Calculated properties

DFT-r2SCAN predicts that the (11-28) surface of ScTaN2 (P63/mmc) has a surface energy per unit area of 2.76 J/m2.